compound & space group & theory & calculated smallest direct band-gap energy E$_g$,dir [eV] & calculated band gap with SOC [eV] \\
\hline
BaLa2O4 & Fd-3m & DFT-HSE06 & 4.84 & 4.80 \\